Simulation summary

| Crystal | Symmetry | Case | Theory | Result |
|---|---|---|---|---|
| scandium indium sulfide (Sc<sub>8</sub>InS<sub>4</sub>) | I4/m, #87 | - | PBEsol | density of states within about 0.4 eV of the Fermi level 0.663 states/eV per atom; shear modulus (Hill average) 39.49 GPa; Young's modulus (Hill average) 102.1 GPa; elastic constant C11 121.4 GPa; elastic constant C12 65.85 GPa; elastic constant C13 53.00 GPa |
| Mn<sub>5</sub>Co<sub>2</sub> intermetallic | C2/c, #15 | - | PBEsol | density of states within about 0.4 eV of the Fermi level 1.176 states/eV per atom; shear modulus (Hill average) 169.5 GPa; Young's modulus (Hill average) 430.4 GPa; Poisson's ratio (Hill average) 0.269; longitudinal speed of sound in a polycrystal 7.644 km/s; transverse speed of sound in a polycrystal 4.295 km/s |
| niobium molybdenum germanide (Nb<sub>6</sub>Mo<sub>5</sub>Ge) | C2/m, #12 | neutral Nb monovacancy (next to 1 Ge, 7 Mo and 6 Nb), 24-atom simulation cell | HSE06 | density of states within about 0.4 eV of the Fermi level 0.597 states/eV per atom |
| LaIr<sub>3</sub>Zn<sub>2</sub> intermetallic | P6/mmm, #191 | - | vdW-DF-C09 | density of states within about 0.4 eV of the Fermi level 0.831 states/eV per atom |
| FeCoPt<sub>4</sub>Ni<sub>3</sub> intermetallic | Cm, #8 | - | PBEsol | density of states within about 0.4 eV of the Fermi level 1.194 states/eV per atom; spin polarisation near the Fermi level -37.70 %; largest spin moment on one atom 2.960 μB; energy of mixing from Fe2Pt4Ni3 and Co2Pt4Ni3 in the C2/m structure -0.329 meV/atom |
| Ca2Au4Ga3Sn | P-4m2 | - | HSEsol | density of states within about 0.4 eV of the Fermi level 0.336 states/eV per atom |
| niobium tungsten sulfide (Nb<sub>3</sub>WS<sub>8</sub>) | Cm, #8 | - | r2SCAN+D3(BJ) | density of states within about 0.4 eV of the Fermi level 0.532 states/eV per atom |
| Ta13Cr3 | Amm2 | - | HSEsol | density of states within about 0.4 eV of the Fermi level 0.939 states/eV per atom |